Calculated properties

Task: estimate the optB88-vdW//r²SCAN+rVV10 result for the reaction WF6 → WF5* + F* (opening one of the surface's Si-O bonds) on a-SiO2 with an OH site density of 4.1 sites/nm² (supercell area of 1.45 nm²) (remark: r2SCAN+rVV10 missed its lab check on barriers; one patch of a glass that a learned potential made; the slab has a lower form).
Answer: ΔE‡ (from the adsorbed state) 1.04 eV and apparent barrier (transition state vs. separated reactants) 0.39 eV